Computed values

According to r2SCAN+rVV10, a random alloy of InGaP (In fraction 0.892) (F-43m) has a volume per atom of 25 Å^3/atom.
According to r²SCAN, LaNi2Si2 (I4/mmm) has a volume per atom of 16 Å^3/atom.